DFT results

At the TASK level, Hf-site Ga near the a-HfO2/a-InGaZn4O7 interface (6.0 Å into the amorphous HfO2 from interface 2, at a site bonded to 6 O) (remark: one site in one model; the glass itself may hold the carrier; involves a charge at which the stack's own anions bond to each other; the same calculation in HSE06 missed its lab check) shows a +1/-1 trap level above the valence band edge of amorphous InGaZn4O7 of 0.66 eV.
At the TASK level, W on Zn's site with added H near the interface of amorphous Al2O3 on amorphous InGaZn4O7 (6.9 Å into the amorphous InGaZn4O7 from interface 1) (remark: one site in one model; the glass itself may hold the carrier; not checked against measurements) shows a +5/+4 trap level above the valence band edge of amorphous InGaZn4O7 of 1.68 eV.